{"formula": "Si", "case": "B–Cr defect pair (B_Si–Cr_i), charge 0, spin 5/2, about C3v symmetry, nucleus: Si with 4 Si at 2.34 to 2.46 Å and 1 Cr at 2.48 Å, 2.48 Å from the atom with the most spin, mean of 3 alike", "xc": "r2SCAN on HSE06 geometries", "remark": "the isotropic part lacks core polarization", "²⁹Si isotropic hf coupling (Axx + Ayy + Azz)/3 [MHz]": 5.79, "A_dip(²⁹Si) (A∥ = A_iso + 2A_dip) [MHz]": -1.05}
{"formula": "AlTi", "sg": "P4/mmm, No. 123", "case": "O atoms randomly occupying interstitial sites, c = 11.8/100 per lattice site", "xc": "r2SCAN on PBEsol geometries", "density of states at the Fermi level [states/(eV atom)]": 0.64}
{"formula": "amorphous InGaZnO4 of low density (5.53 g/cm³)", "case": "In atom (neighbours O at 2.04, 2.05, 2.17, 2.35 and 2.52 Å; nearest metal Zn at 3.05 Å; 2.82 Å from the defect) at an O vacancy (charge +1; the missing O was bonded to 3 In and 1 Ga; nearest metals Ga at 2.2 Å, In at 2.3 Å, In at 2.4 Å, In at 2.8 Å and In at 3.0 Å)", "xc": "LAK on r2SCAN geometries", "remark": "not checked against measurements; a learned potential made the glass; the isotropic part lacks core polarization; this form is never the stable one in HSE06", "isotropic part of the ¹¹⁵In hyperfine tensor [MHz]": -39.0, "principal ¹¹⁵In hyperfine coupling constant of least magnitude [MHz]": -7.0, "middle eigenvalue of the In-115 hyperfine matrix (ordered by magnitude) [MHz]": -53.0, "largest-magnitude principal value of the ¹¹⁵In hyperfine tensor [MHz]": -57.0}
{"formula": "SiO2(101) (α-cristobalite, 4.9 single SiOH/nm²)", "case": "reaction O-H* + RuO4 → O-RuO3(OH)*, in-plane cell area 1.63 nm²", "xc": "r2SCAN+rVV10", "remark": "this method missed its lab check on barriers", "barrier height measured from the adsorbed state [eV]": 1.28, "transition-state energy relative to the separated reactants [eV]": 0.83}